{"compound": "wurtzite BeO", "space_group": "P63mc", "system": "Li on Be's site next to a vacancy of O, charge +1, atom: Li with 3 O at 1.77 to 1.80 Å, part of the defect", "method": "PBEsol ΔSCF on r2SCAN geometries", "remark": "such values missed their lab check, which had only other elements", "Li 1s BE shift referenced to the lithium-on-beryllium defect with charge -1 [eV]": 2.37}